First-principles data

compound & space group & case & theory & remark & result \\
\hline
CoPdP(1 0 0) surface & P4/nmm & 3.6 Å thick film & PBEsol & doubtful & average DOS within approximately ±0.2 eV of the Fermi level 0.756 states/eV per atom \\
Mn3Zn2Ga2 & C2/m & (100) surface, 4.5 Å film & HSE06 & - & average DOS within approximately ±0.2 eV of the Fermi level 0.463 states/eV per atom; largest local spin magnetic moment μ_spin 3.917 μB \\
L12 Pt3Sn & Pm-3m & - & r²SCAN-L & - & average DOS within approximately ±0.2 eV of the Fermi level 0.302 states/eV per atom; ⟨vF⟩ 3.025 10⁵ m/s \\
CrMn3Te8 & R-3m & two-dimensional structure, 1-layer-thick film & r²SCAN+rVV10 & - & average DOS within approximately ±0.2 eV of the Fermi level 0.280 states/eV per atom; spin polarization near the Fermi level 63.19 %; largest local spin magnetic moment μ_spin 3.513 μB \\
CaPtGe & P-62m & - & PBEsol & - & average DOS within approximately ±0.2 eV of the Fermi level 0.431 states/eV per atom; polycrystalline shear modulus in the Voigt-Reuss-Hill approximation 37.20 GPa; Hill-averaged Young's modulus 99.04 GPa; second-order elastic constant C11 138.6 GPa; second-order elastic constant C12 82.46 GPa; second-order elastic constant C13 72.06 GPa \\
LaIr2Al2 & - & (100) film, about 8 Å thick (on the ordered crystal's own axes), with Ga for the outermost Al & r2SCAN & - & average DOS within approximately ±0.2 eV of the Fermi level 0.539 states/eV per atom \\
Hf3RhCo2Al3 & P-62m & - & PBEsol & - & average DOS within approximately ±0.2 eV of the Fermi level 0.641 states/eV per atom; polycrystalline shear modulus in the Voigt-Reuss-Hill approximation 64.88 GPa; Hill-averaged Young's modulus 171.9 GPa; second-order elastic constant C11 245.4 GPa; second-order elastic constant C12 108.0 GPa; second-order elastic constant C13 144.2 GPa \\
SrAuIn(0 1 0) surface & Pnma & 9.5 Å thick film & MGGAC & - & average DOS within approximately ±0.2 eV of the Fermi level 0.456 states/eV per atom \\